DFT results

crystal; symmetry; system; functional; remark; Seebeck coefficient at 900 K (doping 1e+18 per cm³) [μV/K]; Seebeck coefficient at 900 K (doping 1e+19 per cm³) [μV/K]; Seebeck coefficient at 900 K (doping 1e+20 per cm³) [μV/K]; Seebeck coefficient at 900 K (doping 1e+21 per cm³) [μV/K]
Rb2AgVS4; #70; conduction-band electrons; r2SCAN with spin–orbit coupling; "The undoped crystal's own electrons and holes change the coefficient by 10 μV/K or more up to 10¹⁸ per cm³ at 900 K, and the second set's often at heavier doping and lower temperature too. Those values hang on the gap, and on giving electrons and holes the same relaxation time. r2SCAN usually makes a gap too narrow. HSE06 gives these bands a gap of 2.36 eV; The electrons are so heavy that they may hop rather than move in bands, which the calculation assumes"; -797; -636; -438; -241